Computed values

[r2SCAN+rVV10] AgC₄N₃ (space group Ima2): elastic constant (C11) = 56.5 GPa, elastic constant (C12) = 22.1 GPa, elastic constant (C13) = 50.7 GPa, elastic constant (C22) = 21.4 GPa, elastic constant (C23) = 23.6 GPa, elastic constant (C33) = 64.9 GPa
[r²SCAN] La-Mg-Sn compound LaMg₆Sn₂ (space group P4/mmm): elastic constant (C11) = 81.2 GPa, elastic constant (C12) = 30.1 GPa, elastic constant (C13) = 34.0 GPa, elastic constant (C33) = 70.7 GPa, elastic constant (C44) = 23.8 GPa, elastic constant (C66) = 32.3 GPa
[r²SCAN] scandium zirconium nitride Sc₂Zr₂N₃ (space group C2/m): elastic constant (C44) = 133 GPa, elastic constant (C55) = 110 GPa, elastic constant (C66) = 96.0 GPa, elastic constant (C15) = 38.3 GPa, elastic constant (C25) = -1.1 GPa, elastic constant (C35) = 7.2 GPa
[r²SCAN] Ru₃Hf₃GeAs₂ (space group P6̄2m): elastic constant (C11) = 339 GPa, elastic constant (C12) = 138 GPa, elastic constant (C13) = 157 GPa, elastic constant (C33) = 306 GPa, elastic constant (C44) = 94.9 GPa
[r²SCAN] scandium vanadium silicide Sc₂V₃Si₄ (space group P2₁/c): elastic constant (C46) = -2.0 GPa
[r²SCAN] SrRh2As2 (space group I4/mmm): elastic constant (C11) = 155 GPa, elastic constant (C12) = 60.2 GPa, elastic constant (C13) = 67.0 GPa, elastic constant (C33) = 90.7 GPa, elastic constant (C44) = 21.9 GPa, elastic constant (C66) = 64.0 GPa
[r²SCAN] Ti-Zn-Ga compound Ti₅Zn₂Ga (space group I4/mmm): elastic constant (C11) = 167 GPa, elastic constant (C12) = 93.8 GPa, elastic constant (C13) = 88.8 GPa, elastic constant (C33) = 159 GPa, elastic constant (C44) = 99.7 GPa, elastic constant (C66) = 86.2 GPa
[r2SCAN+rVV10] Ba4PdCuZn2 (space group P-6m2): elastic constant (C11) = 29.6 GPa, elastic constant (C12) = 19.6 GPa, elastic constant (C13) = 9.4 GPa, elastic constant (C33) = 19.0 GPa, elastic constant (C44) = 3.9 GPa
[r²SCAN] copper magnesium rhodium sulfide Cu₂MgRh₄S₈ (space group R3̄m): elastic constant (C11) = 178 GPa, elastic constant (C12) = 74.1 GPa, elastic constant (C13) = 76.7 GPa, elastic constant (C33) = 234 GPa, elastic constant (C44) = 45.2 GPa, elastic constant (C14) = -4.2 GPa
[r²SCAN] Sr-Ni-Au-In compound Sr₂NiAuIn₄ (space group Amm2): elastic constant (C11) = 89.7 GPa, elastic constant (C12) = 50.0 GPa, elastic constant (C13) = 25.0 GPa, elastic constant (C22) = 96.9 GPa, elastic constant (C23) = 39.9 GPa, elastic constant (C33) = 60.1 GPa
[r²SCAN] Mo-Pd-Ag compound MoPd₄Ag (space group Pmmm): elastic constant (C44) = 95.5 GPa, elastic constant (C55) = 39.6 GPa, elastic constant (C66) = 102 GPa
[r²SCAN] calcium copper aluminum silicide CaCu₂AlSi (space group Imm2): elastic constant (C44) = 47.1 GPa, elastic constant (C55) = 52.7 GPa, elastic constant (C66) = 37.8 GPa
[r²SCAN] Ca-Au-Zn compound Ca₂Au₃Zn (space group Cm): elastic constant (C44) = 23.7 GPa, elastic constant (C55) = 26.6 GPa, elastic constant (C66) = 23.5 GPa, elastic constant (C15) = 6.8 GPa, elastic constant (C25) = 19.0 GPa, elastic constant (C35) = 6.8 GPa
[r²SCAN] Y₂Si₉B₃₆C (space group Cm): elastic constant (C11) = 367 GPa, elastic constant (C12) = 47.9 GPa, elastic constant (C13) = 92.2 GPa, elastic constant (C22) = 397 GPa, elastic constant (C23) = 75.8 GPa, elastic constant (C33) = 360 GPa
[r²SCAN] B-type Er₂SiO₅: elastic constant (C44) = 63.9 GPa, elastic constant (C55) = 85.0 GPa, elastic constant (C66) = 53.9 GPa, elastic constant (C15) = -14.3 GPa, elastic constant (C25) = -3.4 GPa, elastic constant (C35) = 25.7 GPa
[r²SCAN] La-Rh-Al compound LaRh₃Al₂ (space group P6/mmm): elastic constant (C11) = 243 GPa, elastic constant (C12) = 71.1 GPa, elastic constant (C13) = 112 GPa, elastic constant (C33) = 244 GPa, elastic constant (C44) = 70.8 GPa
[r²SCAN] Rb₂SnI₆O₁₈ (space group R3̄): elastic constant (C15) = 4.1 GPa
[r²SCAN] T′-PdLa₂O₄: elastic constant (C11) = 262 GPa, elastic constant (C12) = 148 GPa, elastic constant (C13) = 68.1 GPa, elastic constant (C33) = 195 GPa, elastic constant (C44) = 38.7 GPa, elastic constant (C66) = 93.5 GPa
[r²SCAN] strontium nickel hafnium sulfide SrNiHfS₃ (space group P2₁/m): elastic constant (C46) = 0.8 GPa
[r2SCAN+rVV10] AgZnTe2 (space group I-42d): elastic constant (C11) = 54.2 GPa, elastic constant (C12) = 52.5 GPa, elastic constant (C13) = 46.9 GPa, elastic constant (C33) = 53.4 GPa, elastic constant (C44) = 7.2 GPa, elastic constant (C66) = 14.8 GPa
[r²SCAN] Ni₈SiP₂ (space group Immm): elastic constant (C44) = 97.1 GPa, elastic constant (C55) = 82.5 GPa, elastic constant (C66) = 101 GPa
[r2SCAN+rVV10] AgRhTe4 (space group P2/m): elastic constant (C44) = 22.8 GPa, elastic constant (C55) = 26.2 GPa, elastic constant (C66) = 29.4 GPa, elastic constant (C15) = -1.5 GPa, elastic constant (C25) = 18.0 GPa, elastic constant (C35) = -1.8 GPa
[r2SCAN+rVV10] C₁₃H₁₆F₃NO (space group P1̄): elastic constant (C45) = 0.6 GPa, elastic constant (C46) = -1.8 GPa, elastic constant (C56) = -0.9 GPa
[r²SCAN] silver gallium sulfide Ag₂GaS₃ (space group Imm2): elastic constant (C11) = 89.1 GPa, elastic constant (C12) = 40.5 GPa, elastic constant (C13) = 56.8 GPa, elastic constant (C22) = 84.8 GPa, elastic constant (C23) = 61.8 GPa, elastic constant (C33) = 90.2 GPa